First-principles data

Pb₂TiTaO₆ (space group No. 123) was studied in AM05, where its calculated band gap E_g equals 0.00 eV. Within PBE0, ordered Hf₀.₅Zr₀.₅O₂ (space group No. 115) is found to have a calculated band gap E_g of 6.66 eV. Within LDA (VWN), Pt2SnTe6 (space group P-3m1) (-3% uniaxial strain along [1-100]) is found to have a calculated band gap E_g of 0.00 eV. C49 TiSi2 (space group Cmcm) (+1.5% biaxial strain in the (001) plane, other dimensions held) was studied in TPSS, where its calculated band gap E_g equals 0.00 eV. Experiment gives unstrained TiSi2 (C49, Cmcm) a band gap of 0 eV (metallic, no gap).